Simulation summary

r2SCAN+U run on (01-12)-oriented rhombohedral Ba6Ni3Sc2IrO18 surface (space group R-3m) finished: surface energy = 0.85 J/m2
r²SCAN run on monoclinic CaRuInGe2 (space group C2/m) finished: formation energy = -0.46 eV/atom
r²SCAN run on orthorhombic Mo7C2 (space group Cmc21) finished: energy above competing phases = 97 meV/atom, cohesive energy = 6.06 eV/atom, states at Fermi level = 0.60 per eV per atom
r2SCAN+U+rVV10 run on triclinic Cu3Cr2F17 (space group P-1) finished: bulk modulus = 30 GPa
r²SCAN run on trigonal ScCuZnP2 (space group P3m1) finished: energy to give off solid Zn = 0.34 eV per Zn atom, mass that the first step gives off as Zn = 20.8 %
r2SCAN+rVV10 run on In3P2 (space group Pm) finished: computed band gap = 0.00 eV
PBEsol+DMFT at 600 K with a fixed double counting, paramagnetic run on orthorhombic Ta8Mn7In5 (space group Pmmm), double counting: fixed, bands: pbesol, kelvin: 600 finished: paramagnet's gap by DMFT = 0.0 eV, mass enhancement by DMFT = 1.11, electronic heat capacity coefficient γ by DMFT, per formula unit = 21.9 mJ/(mol K²), lasting local moment by DMFT = 0.12 μB, largest instantaneous local moment along one axis by DMFT = 1.76 μB
PBEsol run on hexagonal Ta2Ir5Si (space group P-62m) finished: computed band gap = 0.00 eV
r²SCAN run on hexagonal Hf3Fe3Ga2Ge (space group P-62m) finished: magnetic moment = 0.00 μB/atom
r2SCAN+rVV10 run on monoclinic Y2Mn2Te5 (space group C2/m) finished: formation energy = -1.16 eV/atom
r2SCAN+rVV10 run on hexagonal Co2GeTe5 (space group P63/mmc) (remark: the magnetic order is undecided) finished: magnetic moment = 0.00 μB/atom
r²SCAN run on Fe32AsSe8S23 (space group Cmm2), (001) surface finished: surface energy = 0.05 J/m2
r²SCAN run on monoclinic Li5(B2H7)2(BH4)3 (space group P21/c) finished: formation energy = -0.29 eV/atom
PET-MAD, harmonic, on a structure that the potential relaxed and DFT didn't run on monoclinic ZrAsF (space group P2) finished: lowest optical phonon at Γ (negative if imaginary) by a learned potential = 17 cm⁻¹, highest phonon at Γ without the LO shift by a learned potential = 589 cm⁻¹, lowest phonon among the waves that double the cell (negative if imaginary) by a learned potential = -30 cm⁻¹, most imaginary phonon (negative, or 0 if there is none) by a learned potential = -30 cm⁻¹, top of the phonon spectrum by a learned potential = 589 cm⁻¹
r²SCAN run on CsCl-type LaIn (space group Pm-3m) finished: density = 6.80 g/cm³, energy above competing phases = 18 meV/atom, cohesive energy = 3.81 eV/atom, states at Fermi level = 0.42 per eV per atom
G0W0 from HSE06 with spin-orbit coupling run on rhombohedral Tl2Bi2Te (space group R-3m), start: HSE06 finished: margin of the class by G0W0 = 0.18 eV, inversion energy by G0W0 (negative if inverted) = -1.70 eV, lasting inversion energy by G0W0 = -0.18 eV